DFT results

We ran DFT (r2SCAN) on CaMgO2 (P4/mmm) and found that its calculated density is 3.24 g/cc, its signed distance to the hull of all other phases (positive above) is 370 meV atom⁻¹ and its E_coh is 5.09 eV atom⁻¹.

We ran DFT (r2SCAN) on the (11-1) surface of Ti2Mn3Al (C2/m) and found that its surface energy σ is 1.98 J m-2.

We ran DFT (r2SCAN) on NiS2 (Pnnm) and found that its G is 65 GPa and its tensile modulus is 158 GPa.

When Mg2MoSe3 (P1) is calculated with r2SCAN+rVV10, the formation energy is -1.15 eV atom⁻¹.

We ran DFT (r2SCAN) on Cr8B (Pmmm) and found that its site magnetic moment (max.) is 2.49 μB, its magnetisation μ0M is 0.06 T and its magnitude of the spin polarization at the Fermi level is 16 %.

When InAl3As4 (P-43m) is calculated with DFT (r2SCAN), the K0 is 71 GPa.

When Cu2ZrRuO6 (C2/m) is calculated with DFT (r2SCAN), the magnetization M is 0.10 Bohr magnetons per atom.

When Pt2WO5 (Pmma) is calculated with DFT (r2SCAN), the magnetization M is 0.00 Bohr magnetons per atom.

When YAu4P2F (Cmmm) is calculated with r2SCAN+rVV10, the formation energy is -0.91 eV atom⁻¹.

We ran DFT (r2SCAN) on ScSiO3 (P21/c) and found that its mean atomic volume is 12.3 Å³/atom.

We ran r2SCAN+rVV10 on ScAl4Bi4 (P4/mmm) and found that its calculated density is 7.22 g/cc, its signed distance to the hull of all other phases (positive above) is 273 meV atom⁻¹, its E_coh is 3.21 eV atom⁻¹ and its density of states at the Fermi level is 0.43 per eV per atom.

We ran DFT (r2SCAN) on VPO5 (C2/c) and found that its formation energy is -2.14 eV atom⁻¹. In experiments on VPO5 (phase not stated), the formation enthalpy is -1658.5 kJ/mol (298 K).

When the (310) surface of Na4Li2Cu4SiTe7 (C2221) is calculated with DFT (r2SCAN), the surface energy σ is 0.24 J m-2.

We ran r2SCAN+rVV10 on Ga2AlSbTe6 (C2/m) and found that its formation energy is -0.30 eV atom⁻¹.

We ran DFT (r2SCAN) on CoGe (P21/c) and found that its magnetization M is 0.00 Bohr magnetons per atom.

When VMo2S4 (C2/m) is calculated with DFT (r2SCAN), the magnetization M is 0.00 Bohr magnetons per atom.

We ran r2SCAN+U on Y2NiSiO6 (C2/c) and found that its mean atomic volume is 13.0 Å³/atom.

We ran r2SCAN+U fit to orders, Monte Carlo on VMoO3 (R3c) (transition: Néel) and found that its Néel temperature from energy mapping is 379 K.

We ran DFT (r2SCAN) on LaTa2NbN6 (C2/m) and found that its formation energy is -1.21 eV atom⁻¹.

When KSrSb (P4/nmm) is calculated with r2SCAN+rVV10, the calculated density is 3.18 g/cc, the signed distance to the hull of all other phases (positive above) is 65 meV atom⁻¹ and the E_coh is 2.81 eV atom⁻¹.

When the (11-22) surface of Hf3TaFe8 (P3m1) is calculated with DFT (r2SCAN), the surface energy σ is 2.63 J m-2.

We ran r2SCAN+U on SrY2NiO5 (C2/c) and found that its calculated density is 5.59 g/cc and its signed distance to the hull of all other phases (positive above) is 45 meV atom⁻¹.

We ran r2SCAN+D4 on Ag2HgGeTe4 (I-42m) and found that its calculated density is 6.52 g/cc, its signed distance to the hull of all other phases (positive above) is 3 meV atom⁻¹ and its density of states at the Fermi level is 0.01 per eV per atom.

We ran DFT (r2SCAN) on CsMgMnBi2 (P42/mmc) and found that its calculated density is 5.98 g/cc, its signed distance to the hull of all other phases (positive above) is 17 meV atom⁻¹, its E_coh is 2.42 eV atom⁻¹ and its density of states at the Fermi level is 0.27 per eV per atom.

When BaCaAu2As2 (Pnnm) is calculated with DFT (r2SCAN), the magnetization M is 0.00 Bohr magnetons per atom.

When the (011) surface of RbHg2Cd2As3 (Pmmm) is calculated with r2SCAN+rVV10, the surface energy σ is 0.37 J m-2.

We ran r2SCAN+U on SrZnNiO3 (C2/m) and found that its magnetization M is 0.00 Bohr magnetons per atom.

We ran r2SCAN+U+rVV10 on Co2HfSnO6 (Pba2) and found that its calculated density is 7.31 g/cc and its signed distance to the hull of all other phases (positive above) is 41 meV atom⁻¹.

When NbAuSn2 (P21/m) is calculated with DFT (r2SCAN), the magnetization M is 0.00 Bohr magnetons per atom.

When BaGa4C5 (P21/m) is calculated with r2SCAN+rVV10, the mean atomic volume is 15.9 Å³/atom.

When MgAuInS2 (P4mm) is calculated with r2SCAN+rVV10, the calculated direct band gap is 1.72 eV.

When Th2C2Sb (C2/c) is calculated with DFT (r2SCAN), the magnetization M is 0.00 Bohr magnetons per atom.